ZrTiN2Cl2 in P21/m by r2SCAN -> ε∞ (r2SCAN) 5.92
KB2H7 in Imm2 by r2SCAN -> ε∞ (r2SCAN) 2.15
MgSiF6 in R-3 by r2SCAN -> ε∞ (r2SCAN) 1.89
HgSc2O4 in C2/m by r2SCAN -> ε∞ (r2SCAN) 4.31
NaNO3 (sodium nitrate) in P-1 by r2SCAN -> ε∞ (r2SCAN) 2.13
AgBiI4 (silver bismuth tetraiodide) in P2/m by r2SCAN -> ε∞ (r2SCAN) 6.04
tetragonal lithium metaborate by r2SCAN -> ε∞ (r2SCAN) 2.81
Cs2Be2(SO4)3 in Cm by r2SCAN -> ε∞ (r2SCAN) 2.24
YBiTe3 in P3m1 by r2SCAN -> ε∞ (r2SCAN) 12.68
Cs3SbS4 in Pnma by r2SCAN -> ε∞ (r2SCAN) 3.57
Li2InAlS4 in I-4 by r2SCAN -> ε∞ (r2SCAN) 4.35
MgCN2 (magnesium cyanamide) in R-3m by r2SCAN -> ε∞ (r2SCAN) 3.19
NaInSe2 in R-3m by r2SCAN -> ε∞ (r2SCAN) 6.48
K3B6O10Cl (KBOC) in R3m by r2SCAN -> ε∞ (r2SCAN) 2.41
LuGaO3 in P63/mmc by r2SCAN -> ε∞ (r2SCAN) 3.95
BeSiO3 in Cc by r2SCAN -> ε∞ (r2SCAN) 2.56
CsH2P3O9 in P1 by r2SCAN -> ε∞ (r2SCAN) 2.05
Nb3SBr7 in P3m1 by r2SCAN -> ε∞ (r2SCAN) 6.28
Mg2In2Se5 in P-3m1 by r2SCAN -> ε∞ (r2SCAN) 6.31
Cs2LiYF6 in Fm-3m by r2SCAN -> ε∞ (r2SCAN) 2.34
I-Cu2WS4 in I-42m by r2SCAN -> ε∞ (r2SCAN) 5.75
SrTa2O6 (strontium metatantalate) in P63/mcm by r2SCAN -> ε∞ (r2SCAN) 3.74
BiCuSCl2 in Cmcm by r2SCAN -> ε∞ (r2SCAN) 7.73
Rb2AlS2I in Ama2 by r2SCAN -> ε∞ (r2SCAN) 2.85